DFT results

## CH3OH* → CH2OH* + H* on Cp-precovered Ru(0001) (1.9 Cp/nm²), surface cell area 1.59 nm²
r2SCAN+rVV10//rev-vdW-DF2 results
remark: not checked against measurements
reaction energy (each species adsorbed separately): -0.28 eV

## CHCHCH* → CHCHC* + H* on the Si-terminated Mo5Si3(110) surface
rev-vdW-DF2 results
remark: not checked against measurements
reaction energy (each species adsorbed separately): 0.19 eV

## the reaction CH3CH2I* → CH2CH2I* + H* on Ir(111) precovered with 4.8 I per nm², 1.03 nm² cell
r2SCAN+rVV10//rev-vdW-DF2 results
remark: not checked against measurements
reaction energy (each species adsorbed separately): -0.06 eV

## fluorinated (-111) surface of monoclinic HfO2 with 18.3 F atoms per nm², ligand transfer F* + AlCl2(CH3) → Cl* + AlFCl(CH3), which hands Cl to a top Hf atom (originally bonded to 5 F and 3 O), 1.31 nm² surface cell
r2SCAN+rVV10 results
remark: not checked against measurements; other bonds change too; the starting site has a lower form; the surface is metastable, as it has a lower form
reaction energy (from the separated reactants to the separated products): 0.49 eV
reaction energy (from the separated reactants to the adsorbed products, before desorption): 0.00 eV
desorption energy of the gaseous product: 0.49 eV

## splitting of surface-bound SiH2Cl2 into adsorbed SiH2Cl and one chlorine adatom on the silicon-terminated (112) face of tetragonal WSi2 precovered with 6.4 bromine atoms per square nanometer, surface cell area 1.24 nm²
r2SCAN+rVV10//rev-vdW-DF2 results
remark: not checked against measurements; the surface itself rearranges; an adsorbed state may be short-lived; the layer rearranges into a higher form than its reference, and a lower one may exist; the layer has a lower arrangement that the search missed
reaction energy (each species adsorbed separately): -0.02 eV

## porous organosilicate glass (SiCOH) with two methyl groups to three Si (modelled as Si27C18O45H54), reaction Si-O + H2S → Si-SH + H-O of one molecule with one Si-O bond, mean over 3 typical bonds
PBE0-D3(BJ) on r2SCAN+rVV10 geometries results
remark: the same calculation in r2SCAN+rVV10 missed its lab check on reaction energies; the glass is a bond-switching model
reaction energy (from the free gas and the empty glass, negative if favourable): 0.78 eV

## the reaction TaCp(NH)* + H* → Ta(NH)* + CpH* on N-terminated ε-TaN(10-11)
rev-vdW-DF2 results
remark: this method puts whole depositions too far uphill
reaction energy (each species adsorbed separately): 1.46 eV

## reaction Al(acac)Cl* → Al(acac)* + Cl* on Al-terminated NiAl(100), acac: acetylacetonate
rev-vdW-DF2 results
remark: this method puts whole depositions too far uphill
reaction energy (each species adsorbed separately): 0.44 eV

## surface reaction SiCH3* + H* → CH4* + Si* at the Si-terminated HfSi(210) facet (axis convention b < c < a)
optB88-vdW//rev-vdW-DF2 results
remark: not checked against measurements
reaction energy (each species adsorbed separately): -0.41 eV

## amorphous Ta2O5 surface bearing 4.7 OH groups per nm², reaction O-H* + O-AlMe2* → (O)2AlMe* + CH4 (later ligand exchange; following O-H* + AlMe3 → O-AlMe2* + CH4; the grafted Al is bonded to one O and one OH of the surface), 1.27 nm² surface cell
HSE06-D3(BJ)//r2SCAN+rVV10 results
remark: not checked against measurements; one patch of a glass that a learned potential made
reaction energy (to the separated products): 0.04 eV
reaction energy (to the separated products, at the best site found): -0.75 eV
reaction energy (to the adsorbed products, before desorption): -0.22 eV
desorption energy of the gaseous product: 0.27 eV

## loss of one O atom from adsorbed MoO(CH2CHCH2) to the Mo(111) surface, leaving Mo(CH2CHCH2)* and O*
r2SCAN+rVV10//rev-vdW-DF2 results
remark: this method puts whole depositions too far uphill
reaction energy (each species adsorbed separately): 0.18 eV

## Al(C2H5)F* → Al(C2H5)* + F* over the clean Al-terminated D023-ZrAl3(110) surface
r2SCAN+rVV10//rev-vdW-DF2 results
remark: this method puts whole depositions too far uphill
reaction energy (each species adsorbed separately): 0.09 eV

## clean Si(111)-2×2 with adatoms, reaction InCl3(g) → InCl2* + Cl* (dissociative adsorption; InCl2 goes to the Si rest atom and Cl to the Si adatom) at an adatom and the nearest rest atom (bare Si and bare Si), 1.54 nm² cell
HSE06-D3(BJ)//r2SCAN+rVV10 results
remark: not checked against measurements
reaction energy (from the separated reactants to the product): -3.05 eV

## (2×1) Si0.5Ge0.5(100) with one chlorine atom chemisorbed on each atom of the surface dimers, etch step (*Si)SiCl3 + *Ge-Cl → *Si-*Ge + SiCl4(g), where the two that stay were already bonded before the step (SiCl4 leaving, with a neighbour's Cl; once the site has reacted with 2 HCl), initial-state bond distances at the Si site: 2.04, 2.04 and 2.04 Å to Cl, 2.38 Å to another Si, with the 2.38 Å bond breaking, surface cell of 1.22 nm²
HSE06-D3(BJ)//r2SCAN+rVV10 with a ωB97M-V cluster correction results
remark: not checked against measurements; includes the strain of a crowded layer; may include the relief of strain in an etched pit; one random arrangement of the alloy
reaction energy (to the adsorbed products, before desorption): 0.56 eV

## OH(a) → H(a) + O(a) dissociation step on the Al-terminated Ni2Al3(10-11) facet
RPBE//rev-vdW-DF2 results
remark: not checked against measurements
reaction energy (each species adsorbed separately): -0.60 eV

## pristine AlN(10-10), etch step *NH2 + *NH → *N + NH3(g) (NH3 forming from NH2 and a neighbouring NH; once the site has reacted with 3 HBr), 0.93 nm² surface cell
rev-vdW-DF2//r2SCAN+rVV10 results
remark: not checked against measurements; the initial surface may have a lower form
reaction energy (to the separated products): 4.07 eV
reaction energy (to the adsorbed products, before desorption): 2.67 eV